Computed values

formula & space group & theory & computed E_g (direct) [eV] \\
\hline
CuAlP2Se6 & R3 & hybrid DFT (HSE06) & 2.35 \\
YAgTe2 & P3m1 & hybrid DFT (HSE06) & 2.41 \\
AlVO3 & No. 148 & hybrid DFT (HSE06) & 2.52 \\
FeOF & Pmmn & r²SCAN+rVV10 & 1.60 \\